Calculated properties

With DFT-LDA, we obtain for Sb2SeSTe (space group P2/m) a calculated band gap E$_{g}$ of 0.3 eV.

Calculations on monoclinic ordered Hf$_{0.5}$Ti$_{0.5}$O$_{2}$ (space group C2/m, no. 12) with DFT (PBE) yield a calculated band gap E$_{g}$ of 2.7 eV. In experiments on Hf0.5Ti0.5O2 (orthorhombic, Pbcn), the optical gap is 3.42 eV (film, annealed, indirect allowed transition, XPS Hf:Ti 0.38:0.62, optical absorption).

Calculations on orthorhombic ordered K$_{0.5}$Na$_{0.5}$LiTe (space group Pmma, no. 51) with HSE06 hybrid DFT yield a calculated band gap E$_{g}$ of 2.8 eV.

With DFT-LDA, we obtain for RuPd4AlI2 (space group I4/mmm) a calculated band gap E$_{g}$ of 0.0 eV.

With DFT (PBE), we obtain for a sheet of ZrSSe (space group P63mc) (1 layer) a calculated band gap E$_{g}$ of 0.9 eV. As measured, ZrSSe (P-3m1) has a band gap of 1.46 eV (single crystal, n-type, approximate).

Calculations on a sheet of BiBr3 (space group C2/m) (1 layer) with DFT-LDA yield a calculated band gap E$_{g}$ of 2.9 eV.

Calculations on tetragonal ordered Zn$_{0.5}$Cd$_{0.5}$Te (space group P$\bar{4}$m2, no. 115) with PW91 yield a calculated band gap E$_{g}$ of 0.9 eV.

Calculations on the (100) face of orthorhombic AgSi$_{4}$ (space group Fmmm, no. 69) (4.9 Å film) with DFT (PBEsol) yield a calculated band gap E$_{g}$ of 0.0 eV.

With PBE+D3(BJ), we obtain for the (311) face of delta′-LiAl$_{3}$ (space group Pm$\bar{3}$m, no. 221) (12.1 Å film) a calculated band gap E$_{g}$ of 0.0 eV.

With revPBE, we obtain for the (010) surface of Pt2GeSi (space group P21/m) (7.3 Å film) a calculated band gap E$_{g}$ of 0.0 eV.

Calculations on monoclinic sodium metaborate (NaBO$_{2}$) (space group P2$_{1}$/c, no. 14) with HSE06 hybrid DFT yield a calculated band gap E$_{g}$ of 6.0 eV.

Calculations on the (11$\bar{2}$0) face of hexagonal ordered Sn$_{0.5}$Ge$_{0.5}$ (space group P6$_{3}$/mmc, no. 194) (9.7 Å film) with DFT-LDA yield a calculated band gap E$_{g}$ of 0.0 eV.